{"formula": "tetragonal NbAl3", "sg": "I4/mmm, no. 139", "case": "D0₂₂, strain along the (110) normal only, in-plane cell frozen", "xc": "r2SCAN", "Nb-Al bond length (most elongated bond of this type) under a tensile strain of 0% [angstrom]": 2.710, "Nb-Al bond length (most elongated bond of this type) under a tensile strain of 1.2% [angstrom]": 2.742, "Nb-Al bond length (most elongated bond of this type) under a tensile strain of 3% [angstrom]": 2.791, "Nb-Al bond length (most elongated bond of this type) under a tensile strain of 6% [angstrom]": 2.872, "Nb-Al bond length (most elongated bond of this type) under a tensile strain of 9% [angstrom]": 2.954, "Nb-Al bond length (most elongated bond of this type) under a tensile strain of 12% [angstrom]": 3.035}